{"formula": "WS2 with Nb impurities at 10^20.61 cm⁻³, grown at 1100 °C under conditions corresponding to 0.9 on a scale from anion-poor (0) to anion-rich (1)", "xc": "Our DFT code (r2SCAN)", "log10 of the holes per cm³": 20.61, "supersaturation [eV]": -0.199}
{"formula": "SnS (Na doping 10^20.5/cm³, Sb doping 10^20.7/cm³, growth temp. 700°C, anion share 0.8)", "xc": "Our DFT code (r2SCAN)", "log10 of the holes per cm³": 20.28, "acceptor level [eV]": 0.00141, "log10 of the solubility per cm³": 20.99, "supersaturation [eV]": 0.0802}
{"formula": "ZnTe with Cu impurities at 10^17.25 cm⁻³, grown at 800 °C under conditions corresponding to 0.85 on a scale from anion-poor (0) to anion-rich (1)", "xc": "Our DFT code (r2SCAN)", "log10 of the holes per cm³": 18.71, "log10 of the solubility per cm³": 20.51, "supersaturation [eV]": -1.12}
{"formula": "aluminum-doped 4H-SiC with a doping concentration of 10^20.7 cm⁻³, grown at 2200 °C and anion share 1", "xc": "VASP (PBEsol with hybrid band edges)", "log10 of the holes per cm³": 18.47, "log10 of the compensating charge per cm³": 19.11, "supersaturation [eV]": 0.278}
{"formula": "MoSe2 with Nb impurities at 10^20.7 cm⁻³, grown at 900 °C under conditions corresponding to 0.8 on a scale from anion-poor (0) to anion-rich (1)", "xc": "VASP (PBEsol)", "log10 of the holes per cm³": 20.70, "log10 of the solubility per cm³": 21.02, "supersaturation [eV]": -0.208}
{"formula": "GaAs with Be impurities at 10^18.8 cm⁻³, grown at 800 °C under conditions corresponding to 0.6 on a scale from anion-poor (0) to anion-rich (1)", "xc": "VASP (PBEsol with hybrid band edges)", "log10 of the holes per cm³": 18.80, "supersaturation [eV]": -0.580}
{"formula": "SnSe, doped with 10^18 cm⁻³ Na, grown at 550 °C with anion share 1 and 10^−2 bar of hydrogen, annealed at 250 °C", "xc": "VASP (PBEsol with hybrid band edges)", "log10 of the holes per cm³": 19.22, "log10 of the compensating charge per cm³": 14.6, "supersaturation [eV]": -0.530}
{"formula": "beryllium-doped BP with a dopant concentration of 10^18.54 cm⁻³, annealed at 700 °C after growth at 1100 °C, an anion share of 1 and a hydrogen partial pressure of 10^−1 bar", "xc": "Our DFT code (r2SCAN)", "log10 of the holes per cm³": 18.31, "acceptor level [eV]": 0.0727, "log10 of the solubility per cm³": 18.22, "supersaturation [eV]": 0.108}
{"formula": "GaAs with 25% AlAs, doped with 10^18.6 cm⁻³ Be, grown at 850 °C with anion share 0.65 and 10^−1 bar of hydrogen, annealed at 400 °C", "xc": "VASP (PBEsol with hybrid band edges)", "log10 of the holes per cm³": 18.53, "acceptor level [eV]": 0.0324, "supersaturation [eV]": -0.623}
{"formula": "10^19.3 cm⁻³ B-doped Si after growth at 1200 °C in 10^0 bar of hydrogen followed by an anneal at 600 °C", "xc": "VASP (PBEsol)", "log10 of the holes per cm³": 19.30, "acceptor level [eV]": 0.0263, "log10 of the solubility per cm³": 20.22, "supersaturation [eV]": -0.314}
{"formula": "4H polytype of SiC containing 10^17.7 Al dopant atoms/cm³ after 1550 °C growth in a 10^−1 bar hydrogen ambient with anion share 0.5 followed by annealing at 1200 °C", "xc": "VASP (PBEsol with hybrid band edges)", "remark": "hydrogen from H2 or its compound with the anion, whichever gives it the lower chemical potential", "log10 of the holes per cm³": 15.69, "log10 of the compensating charge per cm³": 13.34, "log10 of the solubility per cm³": 19.24, "supersaturation [eV]": -1.02}
{"formula": "BAs with Be impurities at 10^18.75 cm⁻³, grown at 900 °C under conditions corresponding to 1 on a scale from anion-poor (0) to anion-rich (1)", "xc": "Our DFT code (r2SCAN)", "log10 of the holes per cm³": 18.75, "supersaturation [eV]": -0.358}
{"formula": "zinc-doped GaSe with a dopant concentration of 10^19 cm⁻³, annealed at 600 °C after growth at 900 °C, an anion share of 1 and a hydrogen partial pressure of 10^0 bar", "xc": "VASP (PBEsol with hybrid band edges)", "log10 of the holes per cm³": 16.40, "log10 of the compensating charge per cm³": 18.24, "supersaturation [eV]": 0.346}
{"formula": "Si grown at 900 °C and doped with Ga to 10^19.8 cm⁻³", "xc": "VASP (PBEsol with hybrid band edges)", "log10 of the holes per cm³": 19.80, "acceptor level [eV]": 0.0431, "supersaturation [eV]": 0.155}
{"formula": "MoS2 with Nb impurities at 10^15.7 cm⁻³, grown at 675 °C under conditions corresponding to 1 on a scale from anion-poor (0) to anion-rich (1)", "xc": "VASP (PBEsol with hybrid band edges)", "log10 of the holes per cm³": 15.52, "log10 of the solubility per cm³": 20.29, "supersaturation [eV]": -1.39}
{"formula": "GaAs, doped with 10^19.27 cm⁻³ Zn, grown at 400 °C with anion share 1", "xc": "VASP (PBEsol with hybrid band edges)", "log10 of the holes per cm³": 19.25, "log10 of the compensating charge per cm³": 17.96, "log10 of the solubility per cm³": 18.79, "supersaturation [eV]": 0.132}
{"formula": "Cu2O, doped with 10^16.1 cm⁻³ N, grown at 650 °C with anion share 1 and 10^−2 bar of hydrogen, annealed at 650 °C", "xc": "VASP (PBEsol)", "remark": "hydrogen from H2 or its compound with the anion, whichever gives it the lower chemical potential", "log10 of the holes per cm³": 20.34, "acceptor level [eV]": 0.145}
{"formula": "WSe2 with Nb impurities at 10^19.6 cm⁻³, grown at 600 °C under conditions corresponding to 0 on a scale from anion-poor (0) to anion-rich (1)", "xc": "Our DFT code (r2SCAN)", "log10 of the holes per cm³": 19.60, "acceptor level [eV]": 0.0823, "log10 of the solubility per cm³": 20.54, "supersaturation [eV]": -0.362}
{"formula": "Ge, doped with 10^20.63 cm⁻³ Ga, grown at 900 °C", "xc": "VASP (PBEsol with hybrid band edges)", "log10 of the holes per cm³": 20.63, "log10 of the solubility per cm³": 20.67}
{"formula": "GaAs, doped with 10^17.9 cm⁻³ Mg, grown at 600 °C with anion share 0.5", "xc": "VASP (PBEsol)", "log10 of the holes per cm³": 17.85, "supersaturation [eV]": -0.290}
{"formula": "CdTe, doped with 10^17.6 cm⁻³ As, grown at 500 °C with anion share 0.1", "xc": "Our DFT code (r2SCAN)", "log10 of the holes per cm³": 17.50, "acceptor level [eV]": 0.0518, "log10 of the solubility per cm³": 18.96, "supersaturation [eV]": -0.419}
{"formula": "phosphorus-doped ZnTe containing 32 mol% MgTe, with a dopant concentration of 10^18 cm⁻³, after growth in 10^−1 bar of hydrogen at 500 °C and anion share 0.25 followed by annealing at 450 °C", "xc": "VASP (PBEsol with hybrid band edges)", "log10 of the holes per cm³": 16.19, "supersaturation [eV]": 0.359}
{"formula": "Si, doped with 10^20.25 cm⁻³ Tl, grown at 900 °C", "xc": "VASP (PBEsol)", "log10 of the holes per cm³": 20.25, "acceptor level [eV]": 0.107, "log10 of the compensating charge per cm³": 15.28, "supersaturation [eV]": 1.87}
{"formula": "SnS with Tl impurities at 10^20.4 cm⁻³, grown at 700 °C under conditions corresponding to 1 on a scale from anion-poor (0) to anion-rich (1)", "xc": "VASP (PBEsol with hybrid band edges)", "log10 of the holes per cm³": 20.40, "log10 of the compensating charge per cm³": 16.84}
{"formula": "GaP with Be impurities at 10^19.1 cm⁻³, grown at 900 °C under conditions corresponding to 0.35 on a scale from anion-poor (0) to anion-rich (1)", "xc": "HSE (33% exact exchange) defect energies in mass action", "log10 of the holes per cm³": 18.98}
{"formula": "zinc-doped GaSb containing 40 mol% AlSb, with a dopant concentration of 10^19.35 cm⁻³, after growth in 10^−4 bar of hydrogen at 695 °C and anion share 0.75 followed by annealing at 350 °C", "xc": "Our DFT code (r2SCAN)", "log10 of the holes per cm³": 19.35, "log10 of the solubility per cm³": 20.73, "supersaturation [eV]": -0.738}
{"formula": "GaP, doped with 10^19.5 cm⁻³ Zn, grown at 620 °C with anion share 0.55", "xc": "VASP (PBEsol with hybrid band edges)", "log10 of the holes per cm³": 18.54, "acceptor level [eV]": 0.0451, "supersaturation [eV]": 0.0773}
{"formula": "SnSe with Tl impurities at 10^17 cm⁻³, grown at 360 °C under conditions corresponding to 1 on a scale from anion-poor (0) to anion-rich (1)", "xc": "HSE (33% exact exchange) defect energies in mass action", "log10 of the holes per cm³": 18.31, "log10 of the compensating charge per cm³": 12.05}
{"formula": "ZnTe with As impurities at 10^19.9 cm⁻³, grown at 1000 °C under conditions corresponding to 0.3 on a scale from anion-poor (0) to anion-rich (1)", "xc": "Our DFT code (r2SCAN)", "log10 of the holes per cm³": 19.90, "log10 of the solubility per cm³": 20.42, "supersaturation [eV]": -0.303}
{"formula": "GaP, doped with 10^19 cm⁻³ Be, grown at 750 °C with anion share 0.5", "xc": "Our DFT code (r2SCAN)", "log10 of the holes per cm³": 19.00, "supersaturation [eV]": -0.357}
{"formula": "ZnTe, doped with 10^20.3 cm⁻³ Li and 10^20.3 cm⁻³ S, grown at 1000 °C with anion share 1", "xc": "Our DFT code (r2SCAN)", "log10 of the holes per cm³": 20.28, "log10 of the compensating charge per cm³": 18.2, "log10 of the solubility per cm³": 20.78, "supersaturation [eV]": -0.169}
{"formula": "InSe grown in a hydrogen ambient (10^0 bar, 650 °C, anion share 0.7) with Cd at a doping level of 10^18.2 cm⁻³", "xc": "VASP (PBEsol with hybrid band edges)", "log10 of the holes per cm³": 1.293}